one Pd atom on free-standing single-layer h-BN with one missing B atom, under 6% biaxial tensile strain; rev-vdW-DF2 on r2SCAN+rVV10 geometries (remark: not checked against measurements; leaving the opening costs more); through-plane migration barrier across the sheet from the landing site 0.60 eV
one Re atom adsorbed on free-standing monolayer h-BN with a six-atom (one-ring) hole whose 6 rim atoms are each capped by one H; RPBE on r2SCAN+rVV10 geometries (remark: not checked against measurements; the path didn't fully converge; a trap on the path costs more to leave); through-plane migration barrier across the sheet from the landing site 0.11 eV
one Na atom on free-standing monolayer InSe with one Se vacancy in the upper face; r2SCAN+rVV10 (remark: not checked against measurements); penetration barrier from above, relative to the landing site 2.04 eV; permeation barrier through the sheet from the lower side, relative to the adsorption site where the atom lands 2.30 eV
one Ta atom on free-standing monolayer 1H-MoS2 with three empty S columns about one ring; RPBE on r2SCAN+rVV10 geometries (remark: not checked against measurements; leaving the opening costs more); through-plane migration barrier across the sheet from the landing site 2.27 eV; barrier to cross the sheet from its most stable binding site 2.27 eV